Computed values

HISS gives interstitial C near the interface of SiO2 on the polar faces of 4H-SiC (2.1 Å into the amorphous SiO2 from interface 1, the Si face, (0001), of 4H-SiC against SiO2, bonded to 1 O at charge +2, bonded to 1 H + 1 O + 1 Si at charge -1) (remark: one site in one model; the defect moves or rebonds away from this site; the same calculation in HSE06 missed its lab check) an effective correlation energy U (charge 0) of 3.44 eV. rev-vdW-DF2 predicts that the reaction Ru(CH3)Cp(CO)2* → Ru(CH3)Cp(CO)* + CO* on Ru(0001) precovered with 10.1 H per nm² (1.59 nm² cell) (remark: the search may have missed a lower arrangement of the layer) has a Ru-C distance in the transition state (breaking bond) of 2.66 Å, a magnitude of the transition state's imaginary frequency (rigid slab) of 63 cm-1, a net Bader charge on the adsorbate in the transition state of -0.46 e and a zero-point correction to the forward barrier of -0.02 eV. r2SCAN on HSE06 geometries gives the Sc-N pair (Sc_Zr–N_O) in monoclinic zirconia [P21/c] (charge +1, spin 1/2, on the O site with 3 Zr at a mean 2.09 Å, about C1 symmetry, nucleus: Zr with 7 O at 2.04 to 2.29 Å, 3.11 Å from the atom with the most spin) a quadrupole coupling eQVzz/h of ⁹¹Zr of -35.8 MHz and a net spin on the atom (in its Voronoi cell) of 0.013 electrons. HSE06 on r2SCAN geometries predicts that an O atom (neighbours Ga at 1.87 Å (which has 4 O), Zn at 1.91 Å (3 O), In at 2.18 Å (5 O), In at 2.48 Å (6 O); 2.47 Å from the defect) at an O vacancy (charge +2; the missing O was bonded to 2 In, 1 Ga and 1 Zn; nearest metals In at 2.3 Å, In at 2.3 Å, Ga at 2.3 Å, Zn at 2.4 Å and Ga at 3.6 Å) in amorphous In-Ga-Zn oxide (In:Ga:Zn = 3:2:1) (remark: such values missed their lab check; a learned potential made the glass; includes a lasting rearrangement of the glass) has a quadrupole coupling C_Q of ¹⁷O of -2.01 MHz and a field-gradient asymmetry η of 0.29. rev-vdW-DF2 on r2SCAN+rVV10 geometries predicts that one He atom in non-crystalline LaAlO3 (at one cell's lowest site, centred 2.56 Å from the nearest atom of the undisturbed glass, closest contacts He to O 2.62 Å and He to O 2.63 Å) (remark: not checked against measurements; a learned potential made the glass) has a solution energy (from the free gas, negative if bound) of 0.15 eV. r2SCAN ΔSCF on r2SCAN+rVV10 geometries predicts that a C atom (in a molecule with no bond to the surface; bonded to H, 2 C and Ru; C-C 1.41 to 1.42 Å, C-Ru 2.25 Å; one of 6 alike) of intact adsorbed (benzene)(1,3-cyclohexadiene)ruthenium on amorphous Al2O3 with 7.2 OH groups/nm² (surface concentration Γ = 0.90 nm⁻²) (remark: its lab check passed, but had no case like this; one small patch, and a learned potential made the glass; the surface is metastable, as it has a lower form) has a core-level C 1s binding energy (from the vacuum level of the adsorbate-free surface, calibrated to one measured line) of 289.82 eV. DFT-r2SCAN predicts that the Si-Sc pair (Si_Hf–Sc_Hf) in HZO (HfZrO4) [Pc] (ferroelectric orthorhombic phase with alternating (001) planes of Hf and Zr, q = -1) has a Bader charge of O (one atom 1.4 Å from the defect's centre) of -1.49 e, a Bader charge of O (one atom 1.5 Å from the defect's centre) of -1.29 e, a Bader charge of O (one atom 2.3 Å from the defect's centre) of -1.47 e, a Bader charge of O (one atom 2.4 Å from the defect's centre) of -1.36 e, a Bader charge of O (one atom 2.6 Å from the defect's centre) of -1.51 e and a Bader charge of O (one atom 2.8 Å from the defect's centre) of -1.33 e. LAK with a full core hole on r2SCAN geometries gives an O atom (neighbours Ga at 1.83 Å (which has 4 O), In at 2.05 Å (5 O), In at 2.23 Å (6 O)) in amorphous InGaZnO4 (cooled at 3 K/ps) (defect-free, quenched sample 5, 1 eV broadening, energy scale calibrated to ZnO's measured peak) (remark: not checked against measurements; a learned potential made the glass) a peak cross-section of the O K-edge absorption (1st of 3 peaks) of 1.11 Mb, a peak cross-section of the O K-edge absorption (2nd of 3 peaks) of 0.76 Mb and a peak cross-section of the O K-edge absorption (3rd of 3 peaks) of 0.62 Mb.